DFT results

Compound & Symmetry & Case & Theory & Result \\
\hline
In3AlAsSb3 & P3m1 & neutral In-on-Sb antisite (site 3 of 3), 32-atom cell & DFT (r2SCAN) & average DOS within approximately ±0.4 eV of the Fermi level 0.145 states/eV per atom \\
Sc5Ga2Si & Fmmm & - & r²SCAN+SOC & average DOS within approximately ±0.4 eV of the Fermi level 0.996 states/eV per atom \\
CaLaAl2Si2 & P-3m1 & zirconium dopant on a calcium site, 1 out of 4 & DFT (PBEsol) & average DOS within approximately ±0.4 eV of the Fermi level 0.382 states/eV per atom \\
CoNi2AgAl4 & P4/mmm & neutral cobalt-site vacancy, 32 atoms per supercell & DFT (PBEsol) & average DOS within approximately ±0.4 eV of the Fermi level 0.424 states/eV per atom; largest on-site spin moment 0.000 μ_B \\
Cu3SbS4 & Pmn21 & Si substituting for Sb, 1 in 4 & r²SCAN+SOC & average DOS within approximately ±0.4 eV of the Fermi level 0.309 states/eV per atom \\
Hf2ZrN & C2/m & - & DFT (r2SCAN) & average DOS within approximately ±0.4 eV of the Fermi level 0.615 states/eV per atom \\
ScCu2Al3 & P6/mmm & hafnium dopant on a scandium site, dopant: Hf, 11.1% & hybrid DFT (HSE06) & average DOS within approximately ±0.4 eV of the Fermi level 0.245 states/eV per atom \\
ScHfZn2 & P4/mmm & neutral Zn-on-Hf antisite, 32-atom cell & DFT (r2SCAN) & average DOS within approximately ±0.4 eV of the Fermi level 0.655 states/eV per atom \\
Rh3AuZn4 & Pmmm & lithium dopant on a zinc site (next to 4 Au and 4 Rh), 1 out of 16 & WC & average DOS within approximately ±0.4 eV of the Fermi level 0.422 states/eV per atom \\
super-Cmcm indium monoantimonide & - & vanadium dopant on an indium site (site 2 of 2), 1 out of 12 & DFT (PBEsol) & average DOS within approximately ±0.4 eV of the Fermi level 0.438 states/eV per atom; spin polarization P close to the Fermi level 16.58 %; total magnetic moment per cell 2.587 μ_B; largest on-site spin moment 2.449 μ_B \\
L12 Pt3Ag & Pm-3m & Lu substituting for Ag, 1 in 8 & rev-vdW-DF2 & average DOS within approximately ±0.4 eV of the Fermi level 0.837 states/eV per atom \\
La3Al4Ge2 & C2/m & zinc dopant on a germanium site, 1 out of 6 & DFT (PBEsol) & average DOS within approximately ±0.4 eV of the Fermi level 0.495 states/eV per atom \\